First-principles data

formula, system, theory, energy change on structural relaxation of the cation after vertical ionization [eV]
gaseous Hf(NMe2)3(OEt), name: tris(dimethylamido)(ethoxo)hafnium, ωB97M-V//ωB97X-D3(BJ), -0.74